Computed values

Crystal  Case  Functional  Excess of α over β electrons at an interatomic distance of 0.4 Å  Excess of α over β electrons at an interatomic distance of 0.45 Å  Excess of α over β electrons at an interatomic distance of 0.5 Å  Excess of α over β electrons at an interatomic distance of 0.6 Å  Excess of α over β electrons at an interatomic distance of 0.7 Å  Excess of α over β electrons at an interatomic distance of 0.8 Å
an isolated pair of neutral Zr atoms  lowest electronic state found, spin-unrestricted  scalar-relativistic r²SCAN  2  0.00  0.00  0.00  0.00  0.00